First-principles data

## RbTlThCl6 (space group P-31c)
r²SCAN+rVV10 results
⟨q$_{Bader}$⟩(Rb): 0.88 e
⟨q$_{Bader}$⟩(Tl): 0.80 e
⟨q$_{Bader}$⟩(Th): 2.62 e
⟨q$_{Bader}$⟩(Cl): -0.72 e

## ScMnKF$_{6}$ (space group P-31c, no. 163)
r²SCAN+U results
⟨q$_{Bader}$⟩(K): 0.92 e
⟨q$_{Bader}$⟩(Mn): 1.65 e
⟨q$_{Bader}$⟩(Sc): 2.24 e
⟨q$_{Bader}$⟩(F): -0.80 e

## C14H2F10N2O2 (space group P21/c)
r²SCAN+rVV10 results
⟨q$_{Bader}$⟩(C): 0.76 e
⟨q$_{Bader}$⟩(H): 0.54 e
⟨q$_{Bader}$⟩(O): -1.22 e
⟨q$_{Bader}$⟩(N): -1.32 e
⟨q$_{Bader}$⟩(F): -0.66 e

## GaIr$_{5}$Ti$_{2}$B$_{2}$ (space group P4/mbm, no. 127)
DFT (r2SCAN) results
⟨q$_{Bader}$⟩(Ti): 1.62 e
⟨q$_{Bader}$⟩(Ir): -0.83 e
⟨q$_{Bader}$⟩(Ga): 0.71 e
⟨q$_{Bader}$⟩(B): 0.10 e

## BaNi2Ir (space group R-3m)
DFT (r2SCAN) results
⟨q$_{Bader}$⟩(Ba): 1.26 e
⟨q$_{Bader}$⟩(Ni): -0.17 e
⟨q$_{Bader}$⟩(Ir): -0.92 e

## Mg$_{10}$LaCa (space group Pmmm, no. 47)
DFT (r2SCAN) results
⟨q$_{Bader}$⟩(Ca): 1.32 e
⟨q$_{Bader}$⟩(La): 1.11 e

## (N$_{2}$H$_{5}$)$_{2}$(C$_{6}$O$_{4}$Cl$_{2}$) (space group P2$_{1}$/c, no. 14)
r²SCAN+rVV10 results
⟨q$_{Bader}$⟩(C): 0.62 e
⟨q$_{Bader}$⟩(H): 0.49 e
⟨q$_{Bader}$⟩(O): -1.22 e
⟨q$_{Bader}$⟩(N): -0.80 e
⟨q$_{Bader}$⟩(Cl): -0.27 e

## ZnHf$_{2}$P (space group P2$_{1}$/m, no. 11)
DFT (r2SCAN) results
⟨q$_{Bader}$⟩(Hf): 1.39 e
⟨q$_{Bader}$⟩(Zn): -1.00 e
⟨q$_{Bader}$⟩(P): -1.78 e

## Zn$_{4}$Zr$_{5}$Sc (space group P4/mmm, no. 123)
DFT (r2SCAN) results
⟨q$_{Bader}$⟩(Sc): 1.07 e
⟨q$_{Bader}$⟩(Zr): 0.68 e
⟨q$_{Bader}$⟩(Zn): -1.11 e

## C$_{10}$H$_{20}$N$_{6}$NiO$_{8}$S$_{2}$ (space group P-1, no. 2)
r²SCAN+rVV10 results
⟨q$_{Bader}$⟩(Ni): 0.72 e
⟨q$_{Bader}$⟩(C): 0.88 e
⟨q$_{Bader}$⟩(O): -1.27 e
⟨q$_{Bader}$⟩(N): -1.02 e
⟨q$_{Bader}$⟩(H): 0.34 e
⟨q$_{Bader}$⟩(S): -0.07 e

## Al$_{10}$Ca$_{7}$ (space group R-3m, no. 166)
DFT (r2SCAN) results
⟨q$_{Bader}$⟩(Ca): 1.27 e
⟨q$_{Bader}$⟩(Al): -0.89 e

## Bi$_{2}$InMg$_{2}$ (space group P4/mbm, no. 127)
r²SCAN+rVV10 results
⟨q$_{Bader}$⟩(Mg): 1.47 e
⟨q$_{Bader}$⟩(In): 0.06 e
⟨q$_{Bader}$⟩(Bi): -1.50 e

## SnGaCa$_{4}$N$_{2}$ (space group Amm2, no. 38)
DFT (r2SCAN) results
⟨q$_{Bader}$⟩(Ca): 1.38 e
⟨q$_{Bader}$⟩(Ga): -0.63 e
⟨q$_{Bader}$⟩(Sn): -0.90 e
⟨q$_{Bader}$⟩(N): -1.99 e

## PdCs$_{2}$ClF$_{3}$ (space group Amm2, no. 38)
DFT (r2SCAN) results
⟨q$_{Bader}$⟩(Cs): 0.91 e
⟨q$_{Bader}$⟩(Pd): 0.93 e
⟨q$_{Bader}$⟩(Cl): -0.58 e
⟨q$_{Bader}$⟩(F): -0.72 e

## C$_{27}$H$_{34}$N$_{6}$RuSi$_{3}$ (space group R3, no. 146)
r²SCAN+rVV10 results
⟨q$_{Bader}$⟩(N): -1.46 e
⟨q$_{Bader}$⟩(H): 0.04 e
⟨q$_{Bader}$⟩(Ru): -0.26 e
⟨q$_{Bader}$⟩(Si): 2.36 e
⟨q$_{Bader}$⟩(C): 0.03 e

## BiPtPd (space group C2/m, no. 12)
DFT (r2SCAN) results
⟨q$_{Bader}$⟩(Pd): -0.13 e
⟨q$_{Bader}$⟩(Pt): -0.57 e
⟨q$_{Bader}$⟩(Bi): 0.70 e